## an isolated pair of neutral Nb and Ag atoms, lowest electronic state found, relative to the separate atoms
scalar-relativistic Hartree-Fock results
remark: not checked against measurements
E$_{int}$ at R = 0.7 Å: 951.6 eV
E$_{int}$ at R = 0.8 Å: 560.1 eV
E$_{int}$ at R = 0.9 Å: 334.3 eV
E$_{int}$ at R = 1 Å: 205.9 eV
E$_{int}$ at R = 1.1 Å: 130.6 eV
E$_{int}$ at R = 1.2 Å: 84.92 eV

## single gas-phase pair of neutral Rh and Cs atoms, lowest-energy electronic solution found, vs. two non-interacting atoms
scalar-relativistic MP2 results
remark: not checked against measurements; less sure, as one determinant describes the pair poorly
E$_{int}$ at R = 0.9 Å: 434.1 eV

## an isolated pair of neutral S and Cr atoms, lowest electronic state found, relative to the separate atoms
scalar-relativistic ωB97M-V results
remark: not checked against measurements
E$_{int}$ at R = 0.2 Å: 7416.9 eV
E$_{int}$ at R = 0.25 Å: 4752.5 eV
E$_{int}$ at R = 0.3 Å: 3122.1 eV
E$_{int}$ at R = 0.35 Å: 2121.5 eV
E$_{int}$ at R = 0.4 Å: 1497.4 eV
E$_{int}$ at R = 0.45 Å: 1084.6 eV

## an isolated pair of neutral Pd and La atoms, lowest electronic state found, relative to the separate atoms
scalar-relativistic CCSD(T) results
remark: not checked against measurements
E$_{int}$ at R = 0.6 Å: 1941.0 eV
E$_{int}$ at R = 0.7 Å: 1124.8 eV
E$_{int}$ at R = 0.8 Å: 693.8 eV
E$_{int}$ at R = 0.9 Å: 431.7 eV
E$_{int}$ at R = 1 Å: 265.3 eV
E$_{int}$ at R = 1.1 Å: 162.7 eV

## single gas-phase pair of neutral Sc and Te atoms, lowest-energy electronic solution found, vs. two non-interacting atoms
scalar-relativistic Hartree-Fock results
remark: not checked against measurements
E$_{int}$ at R = 0.6 Å: 1058.2 eV
E$_{int}$ at R = 0.7 Å: 626.7 eV
E$_{int}$ at R = 0.8 Å: 398.5 eV
E$_{int}$ at R = 0.9 Å: 265.9 eV
E$_{int}$ at R = 1 Å: 182.7 eV
E$_{int}$ at R = 1.1 Å: 125.8 eV

## an isolated pair of neutral Sn and Te atoms, lowest electronic state found, relative to the separate atoms
scalar-relativistic LDA results
remark: not checked against measurements
E$_{int}$ at R = 2.4 Å: -5.054 eV

## single gas-phase pair of neutral Cl and Lu atoms, lowest-energy electronic solution found, vs. two non-interacting atoms
scalar-relativistic PBE0 results
remark: not checked against measurements
E$_{int}$ at R = 0.7 Å: 524.9 eV
E$_{int}$ at R = 0.8 Å: 323.5 eV
E$_{int}$ at R = 0.9 Å: 201.9 eV
E$_{int}$ at R = 1 Å: 127.5 eV
E$_{int}$ at R = 1.1 Å: 82.52 eV
E$_{int}$ at R = 1.2 Å: 54.45 eV

## an isolated pair of neutral Si and Ga atoms, lowest electronic state found, relative to the separate atoms
scalar-relativistic Hartree-Fock results
remark: not checked against measurements
E$_{int}$ at R = 1.1 Å: 44.79 eV
E$_{int}$ at R = 1.2 Å: 30.62 eV
E$_{int}$ at R = 1.3 Å: 21.07 eV
E$_{int}$ at R = 1.4 Å: 14.38 eV
E$_{int}$ at R = 1.5 Å: 9.645 eV
E$_{int}$ at R = 1.6 Å: 6.301 eV

## single gas-phase pair of neutral C and Te atoms, lowest-energy electronic solution found, vs. two non-interacting atoms
scalar-relativistic CCSD(T) results
remark: not checked against measurements
E$_{int}$ at R = 0.45 Å: 909.9 eV
E$_{int}$ at R = 0.5 Å: 681.1 eV
E$_{int}$ at R = 0.6 Å: 390.0 eV
E$_{int}$ at R = 0.7 Å: 232.7 eV
E$_{int}$ at R = 0.8 Å: 145.1 eV
E$_{int}$ at R = 0.9 Å: 93.80 eV

## single gas-phase pair of neutral Ar and Zr atoms, lowest-energy electronic solution found, vs. two non-interacting atoms
scalar-relativistic Hartree-Fock results
remark: not checked against measurements
E$_{int}$ at R = 1.2 Å: 65.27 eV
E$_{int}$ at R = 1.3 Å: 45.97 eV
E$_{int}$ at R = 1.4 Å: 32.64 eV
E$_{int}$ at R = 1.5 Å: 23.35 eV
E$_{int}$ at R = 1.6 Å: 16.69 eV
E$_{int}$ at R = 1.8 Å: 8.461 eV

## single gas-phase pair of neutral Ni and W atoms, lowest-energy electronic solution found, vs. two non-interacting atoms
scalar-relativistic LDA results
remark: not checked against measurements
E$_{int}$ at R = 0.35 Å: 7373.7 eV
E$_{int}$ at R = 0.4 Å: 4961.3 eV
E$_{int}$ at R = 0.45 Å: 3453.4 eV
E$_{int}$ at R = 0.5 Å: 2470.9 eV
E$_{int}$ at R = 0.6 Å: 1318.8 eV
E$_{int}$ at R = 0.7 Å: 710.3 eV

## single gas-phase pair of neutral Ag and Bi atoms, lowest-energy electronic solution found, vs. two non-interacting atoms
scalar-relativistic r²SCAN results
remark: not checked against measurements
E$_{int}$ at R = 0.9 Å: 525.2 eV
E$_{int}$ at R = 1 Å: 334.8 eV
E$_{int}$ at R = 1.1 Å: 217.8 eV

## single gas-phase pair of neutral Ru and Rh atoms, lowest-energy electronic solution found, vs. two non-interacting atoms
scalar-relativistic PBE0 results
remark: not checked against measurements
E$_{int}$ at R = 0.7 Å: 944.3 eV
E$_{int}$ at R = 0.8 Å: 543.1 eV
E$_{int}$ at R = 0.9 Å: 316.2 eV
E$_{int}$ at R = 1 Å: 187.7 eV
E$_{int}$ at R = 1.1 Å: 112.0 eV
E$_{int}$ at R = 1.2 Å: 66.44 eV

## single gas-phase pair of neutral Na and Xe atoms, lowest-energy electronic solution found, vs. two non-interacting atoms
scalar-relativistic CCSD(T) results
remark: not checked against measurements
E$_{int}$ at R = 0.2 Å: 10465.3 eV
E$_{int}$ at R = 0.25 Å: 6458.1 eV
E$_{int}$ at R = 0.3 Å: 4300.1 eV
E$_{int}$ at R = 0.4 Å: 2132.3 eV
E$_{int}$ at R = 0.45 Å: 1544.3 eV
E$_{int}$ at R = 0.5 Å: 1146.6 eV

## single gas-phase pair of neutral Rh and Re atoms, lowest-energy electronic solution found, vs. two non-interacting atoms
scalar-relativistic PBE0 results
remark: not checked against measurements
E$_{int}$ at R = 0.4 Å: 7619.4 eV
E$_{int}$ at R = 0.45 Å: 5277.8 eV
E$_{int}$ at R = 0.5 Å: 3725.3 eV
E$_{int}$ at R = 0.6 Å: 2002.4 eV
E$_{int}$ at R = 0.7 Å: 1143.8 eV
E$_{int}$ at R = 0.8 Å: 664.6 eV

## single gas-phase pair of neutral N and Cs atoms, lowest-energy electronic solution found, vs. two non-interacting atoms
scalar-relativistic PBE0 results
remark: not checked against measurements
E$_{int}$ at R = 0.2 Å: 7100.8 eV
E$_{int}$ at R = 0.25 Å: 4382.0 eV
E$_{int}$ at R = 0.3 Å: 2890.5 eV
E$_{int}$ at R = 0.35 Å: 2014.4 eV
E$_{int}$ at R = 0.4 Å: 1452.6 eV
E$_{int}$ at R = 0.45 Å: 1063.1 eV